{"compound": "monoclinic Pd5P2", "space_group": "C2/c", "method": "linear response in r2SCAN", "dimensionless e-ph coupling constant": 0.502}
{"compound": "trirutile Li2TiF6", "method": "HSE06 hybrid DFT", "calculated energy band gap [eV]": 6.90}